TiB2 [P6/mmm], AlB2-type structure, in tension along [2-1-10], other stresses relaxed | r²SCAN (remark: past the first instability in r2SCAN) | distance between the B-B neighbours that the load stretches most (at 20% tensile strain) 2.012 Å | distance between the B-B neighbours that the load stretches most (at 22.5% tensile strain) 2.047 Å | distance between the B-B neighbours that the load stretches most (at 25% tensile strain) 2.081 Å | distance between the B-B neighbours that the load stretches most (at 27.5% tensile strain) 2.117 Å | distance between the B-B neighbours that the load stretches most (at 30% tensile strain) 2.151 Å | distance between the B-B neighbours that the load stretches most (at 32.5% tensile strain) 2.184 Å